{"formula": "tetragonal Cu₂GaSbSe₄", "sg": "I4̄2m, No. 121", "xc": "LDA", "remark": "without LO-TO splitting", "ω_max(Γ) [cm^-1]": 242}